| Compound | Symmetry | Theory | Result |
|---|---|---|---|
| Am2Ti2O5S2 | I4/mmm, No. 139 | r2SCAN | Bader volume averaged over Am sites 17.0 Å^3; Bader volume averaged over Ti sites 7.4 Å^3; Bader volume averaged over O sites 14.4 Å^3; Bader volume averaged over S sites 22.6 Å^3 |
| K2Cu3ZrF12 (potassium copper zirconium fluoride) | C2, No. 5 | r2SCAN+U | Bader volume averaged over K sites 22.2 Å^3; Bader volume averaged over Cu sites 9.1 Å^3; Bader volume averaged over Zr sites 9.8 Å^3; Bader volume averaged over F sites 15.7 Å^3 |
| YMnRhGe2 (yttrium manganese rhodium germanide) | I-4m2, No. 119 | r2SCAN | Bader volume averaged over Y sites 15.6 Å^3; Bader volume averaged over Mn sites 12.6 Å^3; Bader volume averaged over Rh sites 20.2 Å^3; Bader volume averaged over Ge sites 19.6 Å^3 |
| C16H18NO3P | P-1, No. 2 | r2SCAN+rVV10 | Bader volume averaged over C sites 10.0 Å^3; Bader volume averaged over H sites 6.6 Å^3; Bader volume averaged over P sites 3.1 Å^3; Bader volume averaged over O sites 15.6 Å^3; Bader volume averaged over N sites 15.8 Å^3 |
| Ba2YPdO6 (barium yttrium palladium oxide) | Fm-3m, No. 225 | r2SCAN | Bader volume averaged over Ba sites 22.5 Å^3; Bader volume averaged over Y sites 11.6 Å^3; Bader volume averaged over Pd sites 10.1 Å^3; Bader volume averaged over O sites 13.1 Å^3 |
| intermetallic TaRhAl2 | P4/mmm, No. 123 | r2SCAN | Bader volume averaged over Ta sites 20.2 Å^3; Bader volume averaged over Rh sites 22.9 Å^3; Bader volume averaged over Al sites 8.1 Å^3 |
| Cu2MgMn4(PO4)6 | P1, No. 1 | r2SCAN+U | Bader volume averaged over Cu sites 10.9 Å^3; Bader volume averaged over Mg sites 5.0 Å^3; Bader volume averaged over Mn sites 8.4 Å^3; Bader volume averaged over P sites 2.8 Å^3; Bader volume averaged over O sites 14.8 Å^3 |
| hexagonal Mo5Si3 | - | r2SCAN | Bader volume averaged over Mo sites 14.8 Å^3; Bader volume averaged over Si sites 13.8 Å^3 |
| NaMoO3(IO3) | P2_1, No. 4 | r2SCAN | Bader volume averaged over Na sites 8.7 Å^3; Bader volume averaged over Mo sites 9.1 Å^3; Bader volume averaged over I sites 19.1 Å^3; Bader volume averaged over O sites 16.2 Å^3 |
| Pd3Ag2Se2 (palladium silver selenide) | C2/m, No. 12 | r2SCAN | Bader volume averaged over Pd sites 16.4 Å^3; Bader volume averaged over Ag sites 17.6 Å^3; Bader volume averaged over Se sites 19.8 Å^3 |
| Zr3NbN (zirconium niobium nitride) | Pm-3m, No. 221 | r2SCAN | Bader volume averaged over Zr sites 16.7 Å^3; Bader volume averaged over Nb sites 28.9 Å^3; Bader volume averaged over N sites 12.0 Å^3 |
| Ga2Te2IBr | Cm | r2SCAN+rVV10 | Bader volume averaged over Ga sites 16.5 Å^3; Bader volume averaged over Te sites 44.0 Å^3; Bader volume averaged over I sites 47.9 Å^3; Bader volume averaged over Br sites 41.4 Å^3 |
| Fr3Rb2IO6 | C2/m | r2SCAN | Bader volume averaged over Fr sites 36.7 Å^3; Bader volume averaged over Rb sites 25.7 Å^3; Bader volume averaged over I sites 9.0 Å^3; Bader volume averaged over O sites 16.0 Å^3 |
| C11H11F3N2O3S | P-1, No. 2 | r2SCAN+rVV10 | Bader volume averaged over C sites 8.8 Å^3; Bader volume averaged over H sites 6.6 Å^3; Bader volume averaged over O sites 17.3 Å^3; Bader volume averaged over N sites 13.5 Å^3; Bader volume averaged over S sites 5.4 Å^3; Bader volume averaged over F sites 15.5 Å^3 |
| LaCuAuSi2 (lanthanum copper gold silicide) | I-4m2, No. 119 | r2SCAN | Bader volume averaged over La sites 20.8 Å^3; Bader volume averaged over Cu sites 14.2 Å^3; Bader volume averaged over Au sites 22.4 Å^3; Bader volume averaged over Si sites 17.1 Å^3 |
| intermetallic CaY4Al5 | P4/mmm, No. 123 | r2SCAN | Bader volume averaged over Ca sites 14.8 Å^3; Bader volume averaged over Y sites 17.8 Å^3; Bader volume averaged over Al sites 30.4 Å^3 |